When vacancy-compensated Mg-doped Pca2₁ HfO2, Mg on 3.12% of cation sites and vacancies on 1.56% of O sites (biaxially strained (+3%) (001) film, single Hf31MgO63 SQS, coherent polarization reversal, O-crossing path through Pbcm (cation planes traversed)) is calculated with HSE06 on r2SCAN+rVV10 geometries, the calculated Eg (at the transition state) is 4.70 eV.
We ran PBEsol on r2SCAN geometries on the coherent twin boundary on (111) in ZnS (F-43m) (a rotation twin, with 10×10²⁰ free holes per cm³) (remark: not checked against measurements) and found that its planar fault energy is 7.0 mJ/m².
We ran PBEsol on HSE06 geometries on interstitial P in zinc-blende GaP (F-43m) (charge 0, spin 1/2, about Cs symmetry, nucleus: P with 1 P at 2.10 Å and 1 Ga at 2.24 Å, part of the defect and with the most spin) and found that its atomic spin population (Voronoi partitioning) is 0.469 electrons.
We ran r2SCAN on r2SCAN+rVV10 geometries on a C atom (in C3H9Si; bonded to 3 H and Si, and to Ru of the surface; one of 2 alike) of reacted SiHMe3 (split into C3H9Si (on Ru) and H (on Ru)) on bare Ru(0001) surface (0.99 nm⁻² coverage) (remark: other products may be lower) and found that its atoms-in-molecules (AIM) charge on C in the ground state is -0.76 e, its Bader atomic charge q(C) in the core-hole final state, hole charge counted is -1.38 e and its Bader electrons gained by the adsorbate upon core-hole creation (overestimates the charge transfer) is 0.59.
We ran HSE06 on defect complex of W_Ga and H near the interface of amorphous SiO2 on amorphous InGaZnO4 (2.7 Å into the a-InGaZnO4 from interface 1) (remark: one site in one model) and found that its spin-only total magnetic moment of the supercell, charge state +1 is 1 μ_B and its peak single-atom spin from Hirshfeld population analysis, on W, in the +1 charge state is 0.76 μ_B.
We ran PBEsol (partly with r2SCAN force constants) + T-matrix and Boltzmann transport on As replacing N in cubic boron nitride (electrically neutral) (remark: the same calculation in r2SCAN missed its lab check) and found that its defect concentration for a 10% reduction in lattice thermal conductivity at 300 K is 2.7e+18 per cm³ and its defect concentration for a 50% reduction in lattice thermal conductivity at 300 K is 5.6e+19 per cm³.
We ran r2SCAN+rVV10 on the perovskite phase of SrTiO3 ((111) film clamped to the lattice of BaSnO3, space group Cc, pseudocubic axes a ≤ b ≤ c) (remark: not checked against measurements) and found that its length of lattice vector a is 4.011 Å, its b is 4.029 Å, its c is 4.029 Å, its cell volume divided by the number of formula units is 64.87 Å³, its mean metal–anion–metal bridging angle between octahedra is 167.0 deg and its maximum deviation of the cell angles from 90° is 2.9 deg.
We ran LC-ωPBE-D3(BJ)/SMD//B3LYP-D4 with no outer waters on the aqueous-phase conversion of [In(H2O)6]³⁺ to [In(C4H3O4)(OH)(H2O)4]⁺ by uptake of C4H2O4²⁻ and loss of H2O (ligand, in any protonation state: maleate) (remark: the same calculation in ωB97M-V/SMD missed its lab check; the method's mean absolute error on like measurements is 8.8 log units) and found that its decadic logarithm of the complexation constant at 25 °C is 16.0.
We ran LAK on r2SCAN geometries on an O atom (bonded to 1 In and 2 Ga; 3.03 Å from the defect) at an O vacancy holding two H (charge 0; as two H on metals; the missing O was bonded to 1 In, 1 Ga and 2 Zn; nearest metals In at 1.9 Å, Zn at 2.4 Å, Zn at 2.4 Å, Ga at 2.7 Å and Zn at 3.4 Å) in amorphous In-Ga-Zn-O (In:Ga:Zn = 1:1:2) (remark: such values missed their lab check; a learned potential made the glass; includes a lasting rearrangement of the glass) and found that its C_Q(¹⁷O) is 5.26 MHz.
When MgO in the rock-salt structure with Be occupying 2 of the 16 Mg sites in the cell (one quasi-random cell, (111) film at 0% biaxial strain, space group Cm) is calculated with HSE06 on r2SCAN+rVV10 geometries (remark: not checked against measurements), the calculated Eg is 6.44 eV.
When the gas-phase reaction Hf(NMe2)3(NEtMe) → HfH(NMe2)3 + MeN=CHMe is calculated with transition-state theory on PBE0-D3(BJ) (remark: not checked against measurements; the saddle lies below the separated products), the log10 k_uni (s⁻¹) in the high-pressure limit at 200 °C is -5.9, the log10 k_uni (s⁻¹) in the high-pressure limit at 300 °C is -2.6 and the log10 k_uni (s⁻¹) in the high-pressure limit at 400 °C is -0.2.
We ran r2SCAN-D4//ωB97X-D3(BJ) on gaseous Rh(acac)(C2H4)2 (name: (acetylacetonato)bis(ethylene)rhodium) (remark: not checked against measurements) and found that its vertical ionization energy is 7.21 eV, its adiabatic ionization energy is 7.07 eV, its AEA is 0.34 eV and its anion VDE is 2.34 eV.